Computed values

When the reaction Ru(CO)3(dmbd·H)* + H2 → Ru(CO)2(dmbd·H)(H2)* + CO on amorphous WO3 with 4.1 OH per nm² (a model of tungsten's native oxide), carrying the product of O-H* + Ru(dmbd)(CO)3 → O-Ru(CO)3(dmbd·H)* (lateral cell area 1.46 nm², under 10 Pa of gas) is calculated with transition-state theory on ωB97M-V//r2SCAN+rVV10 (remark: not checked against measurements; one patch of a glass that a learned potential made; the ligand could probably leave far faster unaided; the saddle may be that of another motion; with estimated vibrations), the Arrhenius activation energy of the reaction from the adsorbed state (250 °C) is 1.25 eV, the log10 of the rate constant of the reaction from the adsorbed state in s⁻¹ (250 °C) is 2.4, the log10 of the reverse rate constant in s⁻¹ (250 °C) is 7.8 and the log10 of the reaction probability per collision (250 °C) is -10.5.

When (2,4-dimethylpentadienyl)(ethylcyclopentadienyl)ruthenium adsorbed on clean (0001) surface of cobalt (cell footprint 0.84 nm²) is calculated with RPBE//r2SCAN+rVV10 (remark: not checked against measurements; a lower, reacted state exists), the molecular adsorption energy (negative if bound) is 0.60 eV.

When the reaction [C2H5O]* + Hf(NMe2)4 → NMe2* + [C2H5O]Hf(NMe2)3 (Hf(NMe2)4 = tetrakis(dimethylamido)hafnium) at a full inhibitor layer of ethanol (bound by EtOH → C2H5O* + ½ H2; 7.8 per nm²) on bare cubic TaN(100), distorted (1.54 nm² cell, gas at 10 Pa) is calculated with transition-state theory on optB88-vdW//r2SCAN+rVV10 (remark: not checked against measurements; a structure isn't fully relaxed; a surface atom is drawn up, over an unknown barrier; from a constrained structure, not a true saddle; its electronic state is in doubt; the ideal slab's distortion is peculiar to this cell; with estimated vibrations), the Arrhenius activation energy of the reaction from the adsorbed state (250 °C) is 4.17 eV, the log10 of the rate constant of the reaction from the adsorbed state in s⁻¹ (250 °C) is -33.6 and the log10 of the reaction probability per collision (250 °C) is -46.3.

We ran rev-vdW-DF2//r2SCAN+rVV10 on the reaction O-H* + SiHCl3 → O-SiCl3* + H2 on non-crystalline Al2O3 with 7.2 surface OH groups per square nanometer (cell footprint 1.11 nm²) (remark: r2SCAN+rVV10 missed its lab check on barriers; a higher saddle may lie on the way; one patch of a glass that a learned potential made; other bonds change too; the slab has a lower form) and found that its transition-state energy (relative to the separated reactants) is -0.20 eV.

When butanethiol adsorbed on clean NiAl (110) facet (cell footprint 0.92 nm²) is calculated with RPBE//r2SCAN+rVV10 (remark: not checked against measurements), the molecular adsorption energy (negative if bound) is 0.14 eV.

When the reaction O-H* + Hf(NEtMe)4 → O-Hf(NEtMe)3* + HNEtMe (Hf(NEtMe)4 = tetrakis(ethylmethylamido)hafnium) on hydroxylated (0001) surface of wurtzite ZnO with 5.6 bridging OH groups per nm² (lateral cell area 1.08 nm², under 10 Pa of gas) is calculated with transition-state theory on HSE06-D3(BJ)//r2SCAN+rVV10 (remark: r2SCAN+rVV10 missed its lab check on sticking probabilities; crowded by its periodic images; other bonds change too; the polar slab has an unscreened field; with estimated vibrations), the log10 of the reverse rate constant in s⁻¹ (250 °C) is 5.7 and the log10 of the reaction probability per collision (250 °C) is 0.0.

We ran transition-state theory on ωB97M-V//r2SCAN+rVV10 on HfCl4 adsorbed on a full inhibitor layer of dichlorodimethylsilane (bound by SiMe2Cl2 + H* → SiC2H6Cl* + HCl; 3.3 per nm²), less one molecule per cell, on non-crystalline HfO2 with 6.7 surface OH groups per square nanometer (cell footprint 1.19 nm²) (remark: not checked against measurements; one patch of a glass that a learned potential made; with estimated vibrations) and found that its Arrhenius activation energy of molecular desorption (250 °C) is 1.37 eV, its log10 of the rate constant of molecular desorption in s⁻¹ (150 °C) is 1.5, its log10 of the rate constant of molecular desorption in s⁻¹ (250 °C) is 4.6 and its log10 of the rate constant of molecular desorption in s⁻¹ (350 °C) is 6.8.

We ran rev-vdW-DF2//r2SCAN+rVV10 on the reaction Cl* + Hf(MeCp)2Me(OMe) → Me* + Hf(MeCp)2Cl(OMe) (Hf(MeCp)2Me(OMe) = methoxo(methyl)bis(methylcyclopentadienyl)hafnium) on Cl-terminated α-cristobalite SiO2(101) (4.9 Cl/nm²) (cell footprint 1.63 nm²) (remark: r2SCAN+rVV10 missed its lab check on barriers; a higher saddle may lie on the way) and found that its activation barrier (from the adsorbed state) is 1.06 eV and its transition-state energy (relative to the separated reactants) is 0.48 eV.

When the reaction O-H* + Ru(tmm)(CO)3 → O-Ru(CO)3(tmm·H)* (Ru(tmm)(CO)3 = tricarbonyl(trimethylenemethane)ruthenium) at a full inhibitor layer of pyridine (bound by pyridine → C5H4N* + H*; 2.0 per nm²) on amorphous MoO3 with 4.1 OH per nm² (a model of molybdenum's native oxide) (1.46 nm² cell, gas at 10 Pa) is calculated with transition-state theory on HSE06-D3(BJ)//r2SCAN+rVV10 (remark: not checked against measurements; a structure isn't fully relaxed; from a constrained structure, not a true saddle; one patch of a glass that a learned potential made; with estimated vibrations), the Arrhenius activation energy of the reaction from the adsorbed state (250 °C) is 1.20 eV, the log10 of the rate constant of the reaction from the adsorbed state in s⁻¹ (250 °C) is 1.6 and the log10 of the forward rate per site in s⁻¹, ignoring the reverse reaction (250 °C) is -3.7.

When bis(N,N'-diisopropylacetamidinato)cobalt adsorbed on clean TiN (100) facet (cell footprint 1.78 nm²) is calculated with r2SCAN+rVV10 (remark: the adsorbed molecule has a nearly broken bond), the change in the cell's dipole moment on adsorption (positive if its positive end points outward) is 0.42 e Å, the change in work function on adsorption is -0.44 eV, the zero-point correction to the adsorption energy is 0.06 eV and the harmonic entropy of adsorption (250 °C, 1 bar) is -300 J/(mol K).

When the reaction HfCl4 → HfCl3* + Cl* at a full inhibitor layer of octylphosphonic acid (bound by OctPO3H2 → PC8H18O3* + ½ H2; 5.4 per nm²), less one molecule per cell, on bare Cu(111) (1.48 nm² cell) is calculated with optB88-vdW//r2SCAN+rVV10 (remark: not checked against measurements; the inhibitors move aside, over an unknown barrier; the reference layer relaxed to a lower form), the reaction energy (from the separated reactants to the adsorbed products) is -0.78 eV.

We ran transition-state theory on rev-vdW-DF2//r2SCAN+rVV10 on the reaction [C6H12BO2]* + HfCl4 → Cl* + [C6H12BO2]HfCl3* at a full inhibitor layer of pinacolborane (bound by HBpin → BC6H12O2* + ½ H2; 2.7 per nm²) on clean (110) surface of tungsten (lateral cell area 1.48 nm², under 10 Pa of gas) (remark: not checked against measurements; from a constrained structure, not a true saddle; the top may be a constrained point on the way into the layer; with estimated vibrations) and found that its log10 of the rate constant of the reaction from the adsorbed state in s⁻¹ (250 °C) is -10.1.